Calculated properties

tetragonal MgHg2 (space group #139), spin-orbit: if heavy by Eliashberg theory (on r²SCAN's linear response, with PBEsol's spin-orbit correction) -> clean-limit coherence length (r2SCAN, with any SOC correction) 839 nm, λep⟨(ħω)²⟩ in r²SCAN, including any correction for spin–orbit coupling 52 meV²
cubic SrBi3 (space group #221) by Eliashberg theory (on r²SCAN's linear response, with PBEsol's spin-orbit correction) -> clean-limit coherence length (r2SCAN, with any SOC correction) 45 nm, λep⟨(ħω)²⟩ in r²SCAN, including any correction for spin–orbit coupling 46 meV², logarithmic average phonon frequency ω_log in r2SCAN, including any spin-orbit correction 4.0 meV
Nb2MoPb5Te2 (space group P4/mmm), spin-orbit: if heavy by Eliashberg theory (on r²SCAN's linear response, with PBEsol's spin-orbit correction) -> clean-limit coherence length (r2SCAN, with any SOC correction) 41 nm, relative spread of the superconducting gap over the Fermi surface (r2SCAN, with any SOC correction) 94 %, λep⟨(ħω)²⟩ in r²SCAN, including any correction for spin–orbit coupling 113 meV², thermodynamic critical field μ₀H_c(T = 0 K) 76 mT
Ge4Te5 (space group P-3m1), spin-orbit: if heavy by Eliashberg theory (on r²SCAN's linear response, with PBEsol's spin-orbit correction) -> clean-limit coherence length (r2SCAN, with any SOC correction) 110 nm, relative spread of the superconducting gap over the Fermi surface (r2SCAN, with any SOC correction) 102 %, λep⟨(ħω)²⟩ in r²SCAN, including any correction for spin–orbit coupling 75 meV²
tetragonal Rh2Te (space group #139), spin-orbit: if heavy by Eliashberg theory (on r²SCAN's linear response, with PBEsol's spin-orbit correction) -> clean-limit coherence length (r2SCAN, with any SOC correction) 4184 nm, relative spread of the superconducting gap over the Fermi surface (r2SCAN, with any SOC correction) 262 %, λep⟨(ħω)²⟩ in r²SCAN, including any correction for spin–orbit coupling 66 meV²
hexagonal Na2PtGe3 (space group #194), spin-orbit: if heavy by Eliashberg theory (on r²SCAN's linear response, with PBEsol's spin-orbit correction) -> clean-limit coherence length (r2SCAN, with any SOC correction) 944 nm, λep⟨(ħω)²⟩ in r²SCAN, including any correction for spin–orbit coupling 100 meV²
tetragonal Ra3Bi4O12 (space group #123), spin-orbit: if heavy by Eliashberg theory (on r²SCAN's linear response, with PBEsol's spin-orbit correction) -> clean-limit coherence length (r2SCAN, with any SOC correction) 150 nm, relative spread of the superconducting gap over the Fermi surface (r2SCAN, with any SOC correction) 17 %, λep⟨(ħω)²⟩ in r²SCAN, including any correction for spin–orbit coupling 1008 meV²
cubic VW3 (space group #223), spin-orbit: if heavy by Eliashberg theory (on r²SCAN's linear response, with PBEsol's spin-orbit correction) -> clean-limit coherence length (r2SCAN, with any SOC correction) 133 nm, relative spread of the superconducting gap over the Fermi surface (r2SCAN, with any SOC correction) 45 %, λep⟨(ħω)²⟩ in r²SCAN, including any correction for spin–orbit coupling 239 meV²